Calculated properties

P63/mmc InGaO3(0001) on R-3m MgB9N(0001); r2SCAN+rVV10; work of separation: 2.49 J/m²; shortest distance across: 1.42 Å; interface dipole: 1.37 eV
lithium (110)/calcium oxide (001) (rock salt structure) stack; r2SCAN+rVV10 (remark: this method failed a lab check: a work of adhesion's change between two substrates); work of separation: 0.64 J/m²; work of adhesion (at most twice the metal's surface energy): 0.64 J/m²; contact angle: 80 degrees
Fd-3m LiZn(100) on P42/nmc Nb4O5(101); r2SCAN+rVV10; work of separation: 1.80 J/m²; shortest distance across: 1.84 Å; contact potential: -0.85 eV
HfTeS$_4$ in bilayer form; r2SCAN+rVV10 (remark: this method failed a lab check: work of separation); work of separation: 0.255 J/m²
CsCl-type HoMg (100) grown on tetragonal AlGaAs$_2$ (001) [zincblende (100)]; r2SCAN+rVV10 (remark: this method failed a lab check: work of separation); work of separation: 2.43 J/m²
CsCl-type TbMg (100) grown on loellingite iron diarsenide (101); r2SCAN+rVV10 (remark: this method failed a lab check: work of separation); work of separation: 3.21 J/m²
tetragonal BST50 (110) [perovskite (100)] grown on rhombohedral thallium bismuth sulfide (01$\bar{1}$2); r2SCAN+rVV10; work of separation: 0.87 J/m²; shortest distance across: 2.47 Å; interface dipole: -0.51 eV
P63/mmc Ti2AlN(0001) on Pm-3m FeCo(110); r2SCAN+rVV10; work of separation: 5.22 J/m²; shortest distance across: 2.46 Å; contact potential: -0.13 eV
indium monoselenide (0001) (P6$_3$/mmc) grown on tetragonal strontium hydride bromide (001); r2SCAN+rVV10; work of separation: 0.17 J/m²; shortest distance across: 3.60 Å; interface dipole: -0.02 eV
cubic cadmium telluride (110) grown on zircon gadolinium vanadate (100); r2SCAN+rVV10; work of separation: 0.54 J/m²; shortest distance across: 2.37 Å; interface dipole: 0.16 eV
Fd-3m CoAl2O4(100) on Fm-3m GeTe(100); r2SCAN+rVV10; work of separation: 1.28 J/m²; shortest distance across: 1.90 Å; interface dipole: 0.73 eV
cubic zinc aluminate (110) grown on half-Heusler LiAlSi (110); r2SCAN+rVV10; work of separation: 1.72 J/m²; shortest distance across: 1.86 Å; interface dipole: 0.30 eV
orthorhombic La$_3$TaO$_7$ (001) grown on B3 aluminum antimonide (110); r2SCAN+rVV10; work of separation: 0.93 J/m²; shortest distance across: 1.78 Å; interface dipole: -1.48 eV
tetragonal SmSF (001) grown on rhombohedral CuRhO$_2$ (01$\bar{1}$2); r2SCAN+rVV10; work of separation: 1.03 J/m²; shortest distance across: 2.31 Å; interface dipole: 0.38 eV
hexagonal molybdenum monocarbide (10$\bar{1}$0) grown on rhombohedral sodium yttrium sulfide (10$\bar{1}$4); r2SCAN+rVV10 (remark: this method failed a lab check: work of separation); work of separation: 1.14 J/m²
oP$_{10}$-CrB$_4$ (001) grown on rhombohedral molybdenum disulfide (0001); r2SCAN+rVV10 (remark: this method failed a lab check: work of separation); work of separation: 0.81 J/m²